Simulation summary

crystal & space group & case & functional & remark & result \\
\hline
trigonal TiSiC$_{2}$ & P3m1, No. 156 & -1% uniaxial deformation along [0001] & LDA & - & calculated smallest direct gap 1.025 eV \\
CsSnFBr2 & P21/m & at 1.5 GPa & HSE06 & - & calculated smallest direct gap 3.649 eV \\
3C-silicon carbide & F$\bar{4}$3m, No. 216 & biaxial ε$_{∥}$ = +1.5%, (111) plane & PBEsol & - & energy relative to the unstrained cell 8.310 meV/atom; mean in-plane stress, positive in tension 8.340 GPa \\
orthorhombic BaCdCu$_{2}$O$_{4}$ & Cmmm, No. 65 & - & EV93 & - & density of states within about 0.4 eV of the Fermi level 0.358 states/eV per atom \\
monoclinic H$_{4}$SnP$_{2}$F$_{2}$ & C2/m, No. 12 & - & LDA & without LO-TO splitting & top optical phonon 2359 cm⁻¹ \\
monoclinic GaSbTa$_{2}$O$_{8}$ & P2, No. 3 & - & HSE06 & - & volume 12.0 Å³ per atom \\
monoclinic potassium trifluorostannate(II) (KSnF$_{3}$) & P2$_{1}$/m, No. 11 & - & PBEsol & doubtful & hole mass (harmonic mean over directions) 2.511 m_e \\
CaY2InS & P4/mmm & - & HSE06 & - & elastic constant C33 127.3 GPa; elastic constant C44 24.20 GPa; Poisson's ratio (Hill average) 0.231; longitudinal speed of sound in a polycrystal 5.016 km/s; transverse speed of sound in a polycrystal 2.968 km/s; elastic Debye temperature 322.2 K \\
orthorhombic Zr$_{3}$TiN$_{2}$ & Amm2, No. 38 & - & MS-PBEl & - & density of states within about 0.2 eV of the Fermi level 0.488 states/eV per atom \\
orthorhombic GaAlAsSb & Pmm2, No. 25 & - & LDA & - & volume 25.1 Å³ per atom \\
orthorhombic ZnBe$_{4}$S$_{2}$Se$_{3}$ & Imm2, No. 44 & - & PET-MAD-S 1.6 (machine-learned potential) & - & lowest optical phonon at the zone centre (negative if imaginary) 76.53 cm⁻¹ \\
tetragonal Ir$_{2}$AgAuSn$_{8}$ & I4/mmm, No. 139 & +2.25% shear deformation between [001] and [100] & MACE-MPA-0 (machine-learned potential) & without LO-TO splitting & top optical phonon 145 cm⁻¹ \\